Simulation summary

compound  space group  theory  result
Ti2NiAg  Fm-3m  OFR2  density of states within about 0.2 eV of the Fermi level 1.668 states/eV per atom; mean Fermi velocity 2.277 10⁵ m/s
ZrAu2Al  Fm-3m  MS-PBEl  density of states within about 0.2 eV of the Fermi level 0.322 states/eV per atom; mean Fermi velocity 7.458 10⁵ m/s
Zr2VSi2Ge  Cmmm  DFT (LDA)  density of states within about 0.2 eV of the Fermi level 0.895 states/eV per atom; spin polarisation near the Fermi level 1.84 %; largest spin moment on one atom 0.257 μB
Ba2TaSnO6  P4/mmm  DFT-r2SCAN  density of states within about 0.2 eV of the Fermi level 0.099 states/eV per atom
ordered TaVGe0.5Si0.5  P4mm  r²SCAN-L  density of states within about 0.2 eV of the Fermi level 0.564 states/eV per atom
ZrMoS4  Pm  DFT-r2SCAN  density of states within about 0.2 eV of the Fermi level 0.574 states/eV per atom
FeIrRhGe  F-43m  DFT-HSE06  density of states within about 0.2 eV of the Fermi level 0.531 states/eV per atom; spin polarisation near the Fermi level -71.40 %; largest spin moment on one atom 3.569 μB
WVGeSi3  Cm  DFT (LDA)  density of states within about 0.2 eV of the Fermi level 0.339 states/eV per atom